First-principles data

PET-OMAD-S (machine-learned potential) gives Li3LaAg4 [Im-3m] (remark: doubtful: the cell and its end members may not have kept one structure) an energy of mixing from LiAg and LaAg in the Pm-3m structure of 198.6 meV/atom. rSCAN predicts that Ca₁₂Si₃GeO₄ [Pmm2] (remark: doubtful: it includes the strain energy of another functional's geometry) has an energy of mixing from Ca3SiO and Ca3GeO in the Imma structure of -0.047 meV/atom. PBEsol0 predicts that a S substitutional on N in SrMg₂N₂ [P3̄m1] (on 1 of 12 sublattice sites) (remark: doubtful) has a net spin moment of the cell of 0.500 μB and a largest spin moment on one atom of 0.028 μB. MACE-MPA-0 (machine-learned potential) predicts that a W substitutional on Ti in C49 TiSi₂ (on 1 of 10 sublattice sites) has a substitution energy of 1.40 eV. PBE gives the FePtPd₂Ni₂(100) surface [C2] (film thickness 6.5 Å) a net magnetic moment of 0.93 μB/atom. PET-OMat-S (machine-learned potential) predicts that Nb₂WTaMo [Amm2] has a bulk modulus of 211 GPa. PBEsol predicts that InGaAl2P4 [Cm] has a lattice constant a of 13.05 Å, a lattice constant b of 3.933 Å, a lattice constant c of 6.808 Å, a density of 3.498 g/cm³, a mean distance to the nearest neighbour of 2.377 Å and a β of the conventional cell of 100.0 °. r2SCAN predicts that ZnCdAs₄ [F222] has a highest zone-centre vibration of the computed cell of 260.8 cm⁻¹ and an energy of mixing from CdAs2 and ZnAs2 in the I4122 structure of -3.468 meV/atom. LDA gives MgZnO₂ [P4/mmm] a mean electronic relative permittivity of 4.297 and a long-wavelength refractive index (mean over directions) of 2.073. PBE+D3(BJ) gives a two-dimensional crystal of orthorhombic CrI₂ (layer count 2) a net magnetic moment of 1.33 μB/atom. PBEsol gives a neutral Ga vacancy (site 2 of 2) in Ga2AlBSb4 [R3m] (32-atom cell) a density of states within about 0.4 eV of the Fermi level of 0.219 states/eV per atom. PBE gives a (11-20) film of CdS (about 8 Å thick, with Se for the outermost S) an ionization energy of 5.88 eV. LDA gives a neutral N vacancy (site 3 of 4) in Ge3N4 [P31c] (28-atom cell) (remark: doubtful) a net spin moment of the cell of 0.365 μB and a largest spin moment on one atom of 0.063 μB. PBEsol gives Sr2MgWO6 [I4/m] a volume of 12.3 Å³/atom. r2SCAN+rVV10 predicts that a neutral N interstitial in wurtzite BN (nitrogen-rich, 36 atoms/cell) (remark: doubtful: it includes the strain energy of another functional's geometry) has a formation energy of 9.09 eV. r2SCAN+rVV10 gives a two-dimensional crystal of brucite (H₂MgO₂) (thickness 1 layer) an electron affinity of 0.74 eV.